Simulation summary

GGA-PBEsol run on Al8Mn4Lu [I4/mmm], shear strain of +1.2% between the [110] and [001] directions finished: mean NN distance = 2.543 angstrom, min. Lu–1NN distance = 2.949 angstrom, maximum distance from Lu to its first-shell neighbors = 3.313 angstrom
GGA-PBEsol run on tricobalt carbide (Co3C) [Pnma], -3.6% [100] uniaxial strain, lateral dimensions fixed finished: mean NN distance = 1.898 angstrom, min. C–1NN distance = 1.875 angstrom, maximum distance from C to its first-shell neighbors = 1.944 angstrom
PBE+D3(BJ) run on TiSe2 [P-3m1], on the lattice of SnSe2 finished: mean NN distance = 2.630 angstrom, mean distance d_avg of the 6 nearest atoms from the Ti site = 2.630 angstrom
GGA-PBE run on FeReB8 [C2/m], keeping the CrFeB8 lattice finished: mean NN distance = 1.752 angstrom, mean distance d_avg of the 12 nearest atoms from the Re site = 2.200 angstrom
GGA-PBEsol run on PtTi2ZrSi4 [Pm], -1.5% biaxial (001) strain at constant perpendicular cell length finished: mean NN distance = 2.450 angstrom, min. Pt–1NN distance = 2.442 angstrom, maximum distance from Pt to its first-shell neighbors = 2.800 angstrom
GGA-PBE run on Cu4AgAs3S4 [Pm], +1.5% biaxial (001) strain at constant perpendicular cell length finished: mean NN distance = 2.300 angstrom, min. Ag–1NN distance = 2.460 angstrom, maximum distance from Ag to its first-shell neighbors = 2.840 angstrom
GGA-PBE run on VTaC2 [P-6m2], keeping the TaNbC2 lattice finished: mean NN distance = 2.218 angstrom, mean distance d_avg of the 6 nearest atoms from the V site = 2.196 angstrom
GGA-PBEsol run on wurtzite aluminum antimonide, shear strain of +1.5% between the [11-20] and [0001] directions finished: mean NN distance = 2.660 angstrom, min. Sb–1NN distance = 2.660 angstrom, maximum distance from Sb to its first-shell neighbors = 2.673 angstrom
GGA-PBEsol run on scandium tantalate (ScTaO4) [Pnc2], +1.6% [001] uniaxial strain, lateral dimensions fixed finished: mean NN distance = 1.953 angstrom, min. O–1NN distance = 1.915 angstrom, maximum distance from O to its first-shell neighbors = 2.172 angstrom
r²SCAN run on RuNi2Si6 [P-3m1], on the lattice of RuMo2Si6 finished: mean NN distance = 2.407 angstrom, mean distance d_avg of the 8 nearest atoms from the Ni site = 2.546 angstrom
r²SCAN run on lutetium sesquicarbide (Lu2C3) [I-43d], keeping the La2C3 lattice finished: mean NN distance = 1.853 angstrom, mean distance d_avg of the 9 nearest atoms from the Lu site = 2.837 angstrom
DFT-LDA run on Ba2TiSnO6 [P4/mmm], on the lattice of Sr2TiSnO6 finished: mean NN distance = 2.106 angstrom, mean distance d_avg of the 12 nearest atoms from the Ba site = 2.789 angstrom
rev-vdW-DF2 run on CuGeSb2S5 [P3m1], +1% biaxial (0001) strain at constant perpendicular cell length finished: mean NN distance = 2.626 angstrom, min. S–1NN distance = 2.516 angstrom, maximum distance from S to its first-shell neighbors = 2.887 angstrom
GGA-PBEsol run on Ga2Se3 [P61], on the lattice of In2Se3 finished: mean NN distance = 2.427 angstrom, Ga-site bond distance averaged over the first neighbor shell = 2.549 angstrom
GGA-PBEsol run on Fe3Co [P4/mmm], +1.5% biaxial (001) strain at constant perpendicular cell length finished: mean NN distance = 2.448 angstrom, min. Co–1NN distance = 2.446 angstrom, maximum distance from Co to its first-shell neighbors = 2.446 angstrom
DFT-LDA run on ordered In1.5Al0.5O3 [R3], +2% biaxial (10-10) strain at constant perpendicular cell length finished: mean NN distance = 2.004 angstrom, min. O–1NN distance = 1.919 angstrom, maximum distance from O to its first-shell neighbors = 2.307 angstrom
DFT-LDA run on GeSc2STe3, sheet finished: mean NN distance = 2.699 angstrom, distance between the outermost atomic planes = 10.49 angstrom, unit cell dimension a = 3.903 angstrom, mean distance d_avg of the 6 nearest atoms from the Sc site = 2.791 angstrom
GGA-PBE run on CrMoW2N4 [Cm], +1.5% biaxial (100) strain at constant perpendicular cell length (remark: doubtful) finished: mean NN distance = 2.124 angstrom, min. Cr–1NN distance = 2.077 angstrom, maximum distance from Cr to its first-shell neighbors = 2.229 angstrom
GGA-PBE run on MnP2FeO6 [R3], -1.5% biaxial (0001) strain at constant perpendicular cell length finished: mean NN distance = 1.658 angstrom, min. Mn–1NN distance = 2.024 angstrom, maximum distance from Mn to its first-shell neighbors = 2.024 angstrom
GGA-PBE run on BiNaSe2 [R-3m], keeping the AgBiSe2 lattice finished: mean NN distance = 2.933 angstrom, mean distance d_avg of the 6 nearest atoms from the Na site = 2.931 angstrom
GGA-PBEsol run on Hg2SeTe [C2/m], on the lattice of Pb2SeTe finished: mean NN distance = 2.762 angstrom, mean distance d_avg of the 6 nearest atoms from the Hg site = 3.153 angstrom
r²SCAN run on cesium manganese iodide (CsMnI3) [P63/mmc], -3.6% biaxial (0001) strain at constant perpendicular cell length finished: mean NN distance = 3.106 angstrom, min. Cs–1NN distance = 3.993 angstrom, maximum distance from Cs to its first-shell neighbors = 4.170 angstrom
GGA-PBE run on InCuF4 [Cmmm], shear strain of +1.8% between the [010] and [100] directions finished: mean NN distance = 2.144 angstrom, min. Cu–1NN distance = 2.154 angstrom, maximum distance from Cu to its first-shell neighbors = 2.395 angstrom
GGA-PBE run on CrVO4 [Cmmm], -3% uniaxial strain along [001], other dimensions held finished: mean NN distance = 1.897 angstrom, min. O–1NN distance = 1.895 angstrom, maximum distance from O to its first-shell neighbors = 1.932 angstrom
GGA-PBEsol run on ZnCoTe2 [P-4m2], keeping the MnZnTe2 lattice finished: mean NN distance = 2.611 angstrom, mean distance d_avg of the 4 nearest atoms from the Co site = 2.580 angstrom
GGA-PBE run on LaSe [Fm-3m], on the lattice of LaTe finished: mean NN distance = 3.240 angstrom, mean distance d_avg of the 6 nearest atoms from the Se site = 3.240 angstrom
GGA-PBE run on cubic Laves phase Al2Lu [Fd-3m], keeping the ScAl2 lattice finished: mean NN distance = 2.837 angstrom, mean distance d_avg of the 16 nearest atoms from the Lu site = 3.180 angstrom
GGA-PBEsol run on Ta3Ti [R-3m], keeping the TiMo3 lattice finished: mean NN distance = 2.691 angstrom, mean distance d_avg of the 8 nearest atoms from the Ta site = 2.708 angstrom
GGA-PBE run on GaLi2 [P63/mmc], keeping the Ti2Ga lattice finished: mean NN distance = 2.656 angstrom, Li-site bond distance averaged over the first neighbor shell = 2.877 angstrom
GGA-PBEsol run on GeSi5N8 [R-3m], -3% biaxial strain in the (0001) plane, other dimensions held finished: mean NN distance = 1.779 angstrom, min. N–1NN distance = 1.733 angstrom, maximum distance from N to its first-shell neighbors = 1.919 angstrom
GGA-PBEsol run on AlScGaInO6 [Cm], +3% [010] uniaxial strain, lateral dimensions fixed finished: mean NN distance = 1.929 angstrom, min. O–1NN distance = 1.819 angstrom, maximum distance from O to its first-shell neighbors = 2.111 angstrom
r²SCAN run on Ta2WMo3 [Amm2], +6.75% shear strain between [001] and [100] finished: mean NN distance = 2.637 angstrom, min. Ta–1NN distance = 2.686 angstrom, maximum distance from Ta to its first-shell neighbors = 2.875 angstrom